We ran a mean-field microkinetic model on RPBE//rev-vdW-DF2 (worse than guessing on published processes) on thermal ALD of molybdenum films on Mo(110) from MoF5, with H2 as the second reactant (doses: 10 Pa for 2 s then 100 Pa for 10 s, with 5 s purges) (remark: this model missed its lab check; no growth of Mo; that may be false, as this functional puts deposition too far uphill) and found that its net Mo growth per cycle (100 °C) is 0.00 atoms/nm² and its net Mo growth per cycle (200 °C) is 0.010 atoms/nm².